Simulation summary

## Au2RhCa8 in C2/m
r2SCAN results
density of states at the Fermi energy: 0.89 per eV per atom